tetragonal Ba4LiZn (P4/mmm, tetragonal) was studied in PET-OMat-S (machine-learned potential), where its lowest zone-center optical phonon frequency (negative if imaginary) equals 25.49 cm-1. trigonal TaNb2RuN4 (P3m1, trigonal) was studied in GGA-PBEsol, where its near-Fermi-level density of states (DOS, window half-width ≈ 0.2 eV) equals 0.475 states/eV per atom. triclinic Zr3Cu2AuGa3Sn3 (P-1, triclinic) was studied in LDA (VWN) (remark: doubtful: it includes the strain energy of another functional's geometry), where its mixing enthalpy with respect to Pmmm ZrAuGaSn and Pmmm ZrCuGaSn equals 5.946 meV per atom. orthorhombic CuGaSeS (I2_12_12_1, orthorhombic) was studied in PBE0+SOC, where its atomic volume equals 20.4 A^3/atom. Within DD-r2SCANH, monoclinic Ba2YAu5S6 (C2/m, monoclinic) is found to have a theoretical min. direct gap of 1.830 eV. Within GGA-PBEsol, monoclinic cadmium metastannate (P2_1/m, monoclinic) (remark: without LO-TO splitting) is found to have a highest Γ-point phonon frequency of 652 cm-1. Hg4ZnSTe4 (Cm) was studied in r²SCAN, where its maximum zone-centre vibrational frequency of the computational cell equals 282.7 cm-1. Within DD-PBE0, monoclinic Au2Sc2SeS3 (Cm, monoclinic) is found to have a theoretical band gap of 2.39 eV. tetragonal HfTa2N (P4/nmm, tetragonal) (at 6 GPa) was studied in r²SCAN, where its a-axis lattice constant equals 3.260 Å, its c lattice constant equals 11.08 Å, its density ρ equals 15.63 g/cm3, its mean NN distance equals 2.297 Å, its smallest first-neighbour distance of nitrogen equals 2.121 Å and its maximum first-shell N–neighbour separation r_max equals 2.306 Å. monoclinic CdAu2Ag6Zn3 (C2/m, monoclinic) was studied in PET-OMat-S (machine-learned potential), where its ΔE_f equals -0.09 eV atom⁻¹. Within r2SCAN+SOC, trigonal thallium(I) sulfide (P-3m1, trigonal) (on the lattice of Tl2Se) is found to have a theoretical band gap of 0.21 eV. As measured, unstrained Tl2S (R-3) has a band gap of 1.2 eV. hexagonal SrCaNBr (P6_3mc, hexagonal) was studied in HSE, where its theoretical band gap equals 3.31 eV. TiZn2 (P-62m) (on the lattice of ScZn2) was studied in DFT-LDA (remark: doubtful: the average over energy may be far from the value at the Fermi level itself, and can even change the other way), where its near-Fermi-level density of states (DOS, window half-width ≈ 0.2 eV) equals 0.847 states/eV per atom. Within PET-OMAD-S (machine-learned potential), orthorhombic SrLuCuSe2S (Cmc2_1, orthorhombic) is found to have a v_t (polycrystal) of 2.114 km/s and a Debye temperature from elastic constants of 248.5 K. monoclinic LaYMo2N6 (Pm, monoclinic) (+2.4% uniaxial strain along [001]) was studied in MACE-MPA-0+D3(BJ) (machine-learned potential), where its atomic volume equals 15.7 A^3/atom. Within r²SCAN, trigonal SnGe7C4 (P3m1, trigonal) (-0.5% uniaxial strain along [11-20]) is found to have an atomic volume of 15.9 A^3/atom.